Simulation summary

At the DFT (r2SCAN) level, the (001) CdAgAsS3 surface in P4_322 shows an E_surf of 0.2 J m⁻².

According to DFT (r2SCAN), the (10-10) surface of BaZrGe3O9 in P-6c2 (remark: may be polar) has an E_surf of 1.3 J m⁻².

At the HSE06+D3 level, BiW4N71 in P1 shows a formation energy of 0.7 eV/atom.

According to DFT (r2SCAN), MnCo2N3 in R3m has a V/N of 9 Å³ per atom.